Simulation summary

* ScRhCuAl (F-43m): HSE06 lowest zone-center optical phonon frequency (negative if imaginary) 113.5 1/cm
* AuMg4 (I4/mmm): HSEsol (remark: doubtful: it relaxed to a cell whose proportions differ from the given one's by over 8%) lowest zone-center optical phonon frequency (negative if imaginary) 83.39 1/cm
* ordered Mg0.5Cd0.5PbSb2 (I-4): PBEsol lowest zone-center optical phonon frequency (negative if imaginary) 25.82 1/cm
* Au2ZnSiTe4 (I-4): PBEsol lowest zone-center optical phonon frequency (negative if imaginary) 21.99 1/cm
* PtZn2 (P-3m1): CHGNet 0.3.0 (machine-learned potential) lowest zone-center optical phonon frequency (negative if imaginary) 56.48 1/cm
* NiAs-type chromium monotelluride: r2SCAN lowest zone-center optical phonon frequency (negative if imaginary) 100.4 1/cm
* MgFePt2 (P4/mmm): EAM (force field) (remark: doubtful: it relaxed to a cell whose proportions differ from the given one's by over 8%) lowest zone-center optical phonon frequency (negative if imaginary) 69.04 1/cm
* ZrN (P-62m), +1.2% biaxial strain in the (0001) plane: r2SCAN lowest zone-center optical phonon frequency (negative if imaginary) 124.2 1/cm
* Cd3WN4 (I-42m): r2SCAN lowest zone-center optical phonon frequency (negative if imaginary) 90.07 1/cm, orientation-averaged phonon thermal conductivity at 300 K 13.15 W/m·K, 300 K lattice thermal conductivity (LTC) transverse to the c axis 13.37 W/m·K, direction-averaged lattice contribution to the thermal conductivity at 300 K with every element isotopically pure 13.50 W/m·K
* RuNi2Ge3 (P4/mmm): PBEsol lowest zone-center optical phonon frequency (negative if imaginary) 77.41 1/cm
* Ca4GeS5 (I4): PET-OMAD-S (machine-learned potential) lowest zone-center optical phonon frequency (negative if imaginary) 81.59 1/cm, orientation-averaged phonon thermal conductivity at 300 K 3.497 W/m·K, 300 K lattice thermal conductivity (LTC) transverse to the c axis 3.385 W/m·K, lattice thermal conductivity parallel to c (300 K) 3.721 W/m·K, direction-averaged lattice contribution to the thermal conductivity at 300 K with every element isotopically pure 3.525 W/m·K
* CuHg2AlS4 (I-42m), in the unit cell of CuHg2AlSe4: MACE-MPA-0 (machine-learned potential) lowest zone-center optical phonon frequency (negative if imaginary) 28.58 1/cm